According to DFT-r2SCAN, the (001) surface of WIr<sub>2</sub>Zn (P4/mmm, #123) has a H<sub>2</sub>O adsorption energy (r2SCAN) of -0.48 eV, a NH<sub>3</sub> adsorption energy (r2SCAN) of -0.92 eV and an adsorption energy of H<sub>2</sub>O relative to that of NH<sub>3</sub> at the r²SCAN level of 0.439 eV. According to r²SCANh, Ba<sub>16</sub>Zr<sub>12</sub>Ti<sub>3</sub>SiO<sub>48</sub> (I4mm, #107) has a volume per atom of 14.1 Å³/atom. According to DFT-r2SCAN, Rh<sub>4</sub>Sb<sub>3</sub>Te<sub>5</sub> (R3, #146) has a volume per atom of 22.5 Å³/atom. According to r²SCAN+rVV10, the (001) surface of InSbSe (Pm, #6) has a surface energy σ of 0.14 J/m2. According to r²SCAN+rVV10, Fe<sub>3</sub>Co<sub>7</sub> (C2/m, #12) has a bulk elastic modulus of 208 GPa. According to DFT-r2SCAN, Pr2Zr2O7 (Fd-3m) has an ion-clamped dielectric constant (r²SCAN) of 4.45. According to the RPA on parting layers (on PBEsol's orbitals, with r²SCAN+rVV10's spacing and relaxation), ZnN<sub>2</sub>H<sub>4</sub>Te (P2<sub>1</sub>, #4) has a RPA interlayer binding energy of 18.4 meV/Å². According to DFT-r2SCAN, the (100) surface of Sr<sub>16</sub>ScRh<sub>7</sub>Ta<sub>8</sub>O<sub>48</sub> (I4/m, #87) has a surface energy σ of 1.54 J/m2. According to r²SCAN+U, TiV<sub>3</sub>O<sub>9</sub> (C2/m, #12) has a bulk elastic modulus of 151 GPa. According to DFT-r2SCAN, Mg<sub>2</sub>ZnS<sub>3</sub> (Cmc2<sub>1</sub>, #36) has a ΔE<sub>f</sub> of -1.42 eV atom⁻¹. At the derived from HSE06, and from the study of doping limits (r²SCAN+rVV10, against HSE06's band edges) level, kesterite Ag2ZnGeS4 (I-4) shows a doping-limit window width of 1.29 eV. At the DFT-HSE06 level, Mg<sub>2</sub>InSbN<sub>4</sub> (Pmn2<sub>1</sub>, #31) shows a calculated E<sub>g</sub> (direct) of 2.24 eV. At the r²SCAN+U level, BaVO3 (P1) shows a volume per atom of 13.0 Å³/atom. According to r²SCAN+rVV10, the (40-1) surface of PdSnSe3 (C2/m) has a surface energy σ of 0.19 J/m2. At the DFT-r2SCAN level, the (01-12) surface of GaVF<sub>6</sub> (R-3, #148) shows a semi-local DFT ionization potential (IP) of 7.33 eV and an electron affinity at the semilocal level of 6.22 eV. According to DFT-r2SCAN, the (11-26) surface of Sc<sub>2</sub>Ni<sub>3</sub>Ir (R-3m, #166) (non-spin-polarized) has a workfunction of 3.98 eV.